- HfO2 (Pca21), Lu on Hf's site, net spin 2 μB at charge +1 and 1 μB at charge 0: HISS (remark: the same atoms are lower as another defect; such values missed their lab check) emission bandwidth at 0 K for electron capture by a center of charge +1 0.55 eV
- beta-Si₃N₄, interstitial platinum atom, spin magnetic moments of 0 and 1 μB in charge states +2 and +1, respectively: HISS (remark: the spin is unsure; a lower electronic state was found; such values missed their lab check) emission bandwidth at 0 K for electron capture by a center of charge +2 0.67 eV